First-principles data

crystal, system, method, remark, "molecular E_ads, negative for exothermic adsorption [eV]"
amine-functionalized monoclinic HfO₂(001) bearing 3.8 bridging NH₂ and 3.8 bridging OH groups per square nanometer, "MoO2Cl2 adsorbed on a full inhibitor layer of aniline (bound by aniline + NH2* → C6H6N* + NH3; 3.8 per nm²), less one molecule per cell,, surface cell area 1.06 nm²", ωB97M-V//r2SCAN+rVV10, not checked against measurements; the slab has a lower form, -1.74
clean TiN(100) surface, "RuO4 adsorbed on a full inhibitor layer of 1-octanethiol (bound by OctSH → C8H17S* + ½ H2; 5.6 per nm²), less one molecule per cell,, surface cell area 1.78 nm²", optB88-vdW//r2SCAN+rVV10, not checked against measurements; the reference layer relaxed to a lower form, -5.21
α-cristobalite SiO₂(101) surface with a single-silanol density of 4.9 nm⁻², "tricarbonyl(trimethylenemethane)ruthenium adsorbed, surface cell area 1.63 nm²", r2SCAN+rVV10, not checked against measurements, -0.59